Simulation summary

- LiPtH$_2$ (P4/mmm), element: H: r²SCAN, harmonic lowest zone-centre optical mode frequency calculated with r2SCAN (negative if imaginary) 230 cm^-1, ω$_{max}$(Γ) (r2SCAN, no LO-TO splitting) 1573 cm^-1, lowest cell-doubling phonon frequency (r2SCAN, negative if imaginary) 62 cm^-1, frequency of the leading phonon instability in r²SCAN (negative, 0 if no mode is unstable) 0 cm^-1, highest r2SCAN phonon frequency 1828 cm^-1, ⟨ω$_{ph}$⟩ (r2SCAN) 560 cm^-1